With DFT (LDA), we obtain for Sn₃Sb in Pmmm an enthalpy of formation of 0.1 eV per atom.
Calculations on NiAs-type CrSb in P63/mmc (no spin) with DFT-PBE (remark: doubtful: it includes the strain energy of another functional's geometry) yield a total energy with respect to the ferromagnetically initialized calculation of 542.5 meV per Cr atom.
Calculations on BaCaSn₂O₆ in P4/mmm with DFT-PBE yield a density of 6.036 g/cm3, a nearest-neighbor distance averaged over all atoms of 2.219 Å, a cell parameter a of 4.128 Å, a cell parameter along the c axis of 8.247 Å and an average nearest-neighbor distance at the 12-coordinate Ca site of 2.872 Å.
With DFT-PBE, we obtain for BiTaSe₄ in Cm (in the BiVSe₄ lattice) a DOS within ~0.2 eV of E_F of 0.254 states/eV per atom.
Calculations on tetragonal perovskite lead titanium oxide (ε_biax = +1% in the (110) plane) with PET-MAD-S 1.6 (machine-learned potential) yield a strain energy of 1.440 meV per atom and an average in-plane normal stress (+ tensile, − compressive) of 1.731 GPa.
With DFT-PBEsol, we obtain for titanium orthosilicate (TiSiO₄) in C2 (ε_biax = +1% in the (001) plane) a mean atomic volume of 21 A^3/atom.
With DFT-PBEsol, we obtain for half-Heusler HfPtGe in F4̄3m (remark: doubtful) an average electronic part of the relative permittivity of 17.00 and a zero-frequency electronic refractive index (directional average) of 4.123.
Calculations on orthorhombic SiS2 in Ibam with PBE+D3(BJ) yield an enthalpy of formation of -0.7 eV per atom. Measurements on it find a formation enthalpy of -250.6 kJ/mol (298 K).
With HSE06@PBE, we obtain for MgZnGe₂O₆ in R3 a calculated electronic band gap of 4.8 eV.
Calculations on Ag₂GaAlO₄ in P3̄m1 with SevenNet-l3i5 (machine-learned potential) yield an enthalpy of formation of -1.6 eV per atom.
Calculations on aluminium tantalate (AlTaO₄) in Cmmm ([100]–[001] shear strain: +1.8%) with DFT-PBE (remark: without LO-TO splitting) yield a highest optical phonon frequency at Γ of 821 cm^-1.
With DFT (LDA), we obtain for CdMgTe2 in P-6m2 a DOS within ~0.2 eV of E_F of 0.631 states/eV per atom.